Simulation summary

cubic perovskite cesium cadmium fluoride [Pm-3m, cubic] (+2% biaxial strain in the (001) plane, other dimensions held) was studied in PET-OMat-S (machine-learned potential), where its E(ε) − E(0) equals 5.524 meV/atom and its mean in-plane stress σ_∥ (positive = tensile) equals 2.188 GPa.

Within PET-OMAD-S (machine-learned potential), ringwoodite (magnesium orthosilicate) (+2.4% uniaxial strain along [001], other dimensions held) is found to have an E(ε) − E(0) of 4.974 meV/atom and a σ_uniaxial (tensile > 0) of 6.785 GPa.

Within GFN1-xTB (tight binding), zinc-blende GaP [F-43m] (-1% biaxial strain in the (111) plane) is found to have an E(ε) − E(0) of 2.187 meV/atom and a mean in-plane stress σ_∥ (positive = tensile) of -1.589 GPa.

antifluorite sodium selenide [Fm-3m, cubic] (+2% biaxial strain in the (110) plane, other dimensions held) was studied in PET-OMat-S (machine-learned potential), where its E(ε) − E(0) equals 3.994 meV/atom and its mean in-plane stress σ_∥ (positive = tensile) equals 1.077 GPa.

rock salt titanium monocarbide (-1.6% biaxial strain in the (001) plane) was studied in PET-OMat-S (machine-learned potential), where its E(ε) − E(0) equals 9.476 meV/atom and its mean in-plane stress σ_∥ (positive = tensile) equals -9.622 GPa.

potassium auride oxide [Pm-3m, cubic] (-1.5% biaxial strain in the (001) plane, other dimensions held) was studied in PBEsol, where its E(ε) − E(0) equals 2.383 meV/atom and its mean in-plane stress σ_∥ (positive = tensile) equals -0.905 GPa.

Within PBE+D3, alpha-lithium aluminum oxide [R-3m, rhombohedral] (+1.12% shear strain between [0001] and [1-100]) is found to have an E(ε) − E(0) of 0.189 meV/atom and a σ_shear of 0.832 GPa.

Within optB88-vdW, delafossite CuRhO2 [R-3m, rhombohedral] (-0.8% biaxial strain in the (0001) plane) is found to have an E(ε) − E(0) of 1.045 meV/atom and a mean in-plane stress σ_∥ (positive = tensile) of -1.717 GPa.

ordered In0.5Al0.5N [P3m1, trigonal] (+1.6% biaxial strain in the (0001) plane) was studied in r2SCAN, where its E(ε) − E(0) equals 6.535 meV/atom and its mean in-plane stress σ_∥ (positive = tensile) equals 5.019 GPa.

LiAlSi [F-43m] (+2% biaxial strain in the (110) plane, other dimensions held) was studied in MACE-MPA-0 (machine-learned potential), where its E(ε) − E(0) equals 6.427 meV/atom and its mean in-plane stress σ_∥ (positive = tensile) equals 2.847 GPa.

zinc blende indium(III) phosphide [F-43m, cubic] (+3% uniaxial strain along [001], other dimensions held) was studied in Vashishta (force field), where its E(ε) − E(0) equals 6.849 meV/atom and its σ_uniaxial (tensile > 0) equals 2.639 GPa.

Ti3AlC [Pm-3m, cubic] (-2.25% biaxial strain in the (001) plane) was studied in PET-OMAD-S (machine-learned potential), where its E(ε) − E(0) equals 16.61 meV/atom and its mean in-plane stress σ_∥ (positive = tensile) equals -8.658 GPa.

c-boron phosphide (+0.75% uniaxial strain along [111]) was studied in r2SCAN, where its E(ε) − E(0) equals 0.819 meV/atom and its σ_uniaxial (tensile > 0) equals 3.134 GPa.

Within GFN1-xTB (tight binding), GeSi3 [P-4m2] (-2.4% biaxial strain in the (001) plane, other dimensions held) is found to have an E(ε) − E(0) of 16.11 meV/atom and a mean in-plane stress σ_∥ (positive = tensile) of -5.085 GPa.

rock salt barium sulphide [Fm-3m, cubic] (+1% biaxial strain in the (001) plane, other dimensions held) was studied in PET-OMAD-S (machine-learned potential), where its E(ε) − E(0) equals 2.268 meV/atom and its mean in-plane stress σ_∥ (positive = tensile) equals 1.103 GPa.

Pd [Fm-3m] (+3.38% shear strain between [110] and [001]) was studied in PET-OMAD-S (machine-learned potential), where its E(ε) − E(0) equals 3.381 meV/atom and its σ_shear equals 2.204 GPa.